PBE gives CoNiAl2(110) [P4/mmm] (6.1 Å slab) an average distance from each atom to its closest neighbor of 2.451 Å, a film thickness measured between the outermost atomic centers of 4.274 Å and a minimum interatomic distance of 2.404 Å. PBE+D3(BJ) gives B substituting for Sn in Sn3SiGe4 [P-43m] (1 in 12) (remark: doubtful) a near-Fermi-level density of states (DOS, window half-width ≈ 0.4 eV) of 0.124 states/eV per atom. LDA gives Ta2VCN2(010) [Amm2] (8.9 Å slab) a specific surface energy of 3.92 J m⁻². PET-OMat-S (machine-learned potential) predicts that a neutral S vacancy in a sheet of SnS2 (36-atom cell, Sn-rich) has an E_form of 0.98 eV. LDA gives MgGaAl14 [R-3m] an average volume per atom of 16.4 Å³/atom. PBE predicts that ordered CdS0.6Se0.4(11-20) [R3m] (6.4 Å slab) has a calculated electronic band gap of 1.62 eV. PBE predicts that InGaAlP3(010) [Imm2] (4.0 Å slab) has an IP of 5.52 eV. LDA gives In4Ga4As4Bi3Sb [R3m] an energy relative to the composition-weighted average of InGaAsBi and InGaAsSb in their R3m forms of 0.916 meV atom⁻¹. PBE predicts that the (11-20) surface of hcp Ni [P63/mmc] (3.7 Å film) has a near-E_F spin polarization of -79.18 % and a largest local spin magnetic moment μ_spin of 0.804 μ_B. r2SCAN gives a substitutional Pt impurity at the Fe site in Co4Al3Fe [Im-3m] (substitution level 1/4) a near-Fermi-level density of states (DOS, window half-width ≈ 0.4 eV) of 0.407 states/eV per atom, a near-E_F spin polarization of 28.41 %, a total spin moment m_s of the cell of 18.24 μ_B and a largest local spin magnetic moment μ_spin of 2.865 μ_B. PBEsol predicts that SnZn3O4 [P3m1] has a calculated electronic band gap of 0.00 eV. WC predicts that tantalum monophosphide(11-20) [P-6m2] (9.9 Å slab) has a near-Fermi-level density of states (DOS, window half-width ≈ 0.2 eV) of 0.471 states/eV per atom. PBEsol gives InAlCTe [R3m] an electron effective mass of 0.09 m_e. PBEsol predicts that M'-type yttrium orthotantalate has an average distance d_avg from Ta to the 6 nearest atoms of 2.018 Å. PBE gives a two-dimensional crystal of ordered MoSeS0.5Te0.5 (remark: doubtful) an EA of 3.63 eV. MACE-MPA-0 (machine-learned potential) gives IrNi2Cu [Pmmm] a bulk elastic modulus of 207 GPa. PW91 predicts that 4H hexagonal metallic silver(0001) (4.7 Å slab) (remark: doubtful) has a near-Fermi-level density of states (DOS, window half-width ≈ 0.2 eV) of 0.289 states/eV per atom. PBE predicts that NaScSTe(11-20) [R3m] (6.0 Å slab) has an average distance from each atom to its closest neighbor of 2.643 Å, a film thickness measured between the outermost atomic centers of 4.742 Å and a minimum interatomic distance of 2.428 Å. PET-OMAD-S (machine-learned potential) predicts that YScInN3(010) [Imm2] (7.1 Å slab) has a specific surface energy of 1.01 J m⁻². PBEsol gives ordered Hf0.5Ti0.5O2 [P2_1/m] a lattice parameter a of 6.176 Å, a lattice constant b of 3.849 Å, a c-axis length of 9.273 Å, a mass density of 4.375 g/cm³, an average distance from each atom to its closest neighbor of 1.881 Å and a β angle of the conventional unit cell of 91.35 degrees. As measured, Hf0.5Ti0.5O2 (Pbcn) has a density of 7.21 g/cm³. LAK predicts that a neutral Cd vacancy in CdInAlO4 [R3m] (28-atom cell) has a total spin moment m_s of the cell of 2 μ_B and a largest local spin magnetic moment μ_spin of 0.432 μ_B. PBE+U gives TiGeO4(010) [Cmmm] (12.9 Å slab) an IP of 7.62 eV. SCAN gives a two-dimensional crystal of I-copper tungsten sulfide (number of layers: 3) an IP of 5.92 eV. r2SCAN predicts that CdHg5Se3S3 [Pm] (remark: doubtful: it includes the strain energy of another functional's geometry) has an energy relative to the composition-weighted average of CdHg5S6 and CdHg5Se6 in their Pm forms of 5.094 meV atom⁻¹. SCAN predicts that a neutral vacant Rh site (site 3 of 3) in RhCuAl2 [Pmm2] (24 atoms per supercell) has a near-Fermi-level density of states (DOS, window half-width ≈ 0.4 eV) of 0.281 states/eV per atom. WC gives Pb substituting for In in LuAu2In [Fm-3m] (1 in 8) (remark: doubtful: it includes the strain energy of another functional's geometry) an energy of substitution of 0.71 eV. PBE+D3(BJ) predicts that a two-dimensional crystal of SnZnSe2 [R3m] (number of layers: 4) has an energy of cleavage of 0.46 J m⁻². rev-vdW-DF2 predicts that a sheet of MoSTe [R3m] (4 layers) (remark: doubtful) has a vacuum work function of 6.07 eV. PBE+D3 gives MgGa2SnN4 [Pm] (remark: doubtful: the cell isn't fully relaxed) a calculated electronic band gap of 0.83 eV. PBEsol predicts that the (110) surface of zinc-blende GaBi [F-43m] (4.5 Å film) has an EA of 3.80 eV. PBE predicts that the (010) surface of Sc3InN4 [C2/m] (6.4 Å film) has an IP of 4.16 eV. MS2 gives ZrTaCN [R3m] a near-Fermi-level density of states (DOS, window half-width ≈ 0.2 eV) of 0.299 states/eV per atom and an average band velocity magnitude at E_F of 7.512 10⁵ m/s.